ωB97M-V//ωB97X-D3(BJ) run on gaseous Rh(NH2)⁺, cation of: amidorhodium finished: ground-state multiplicity = 4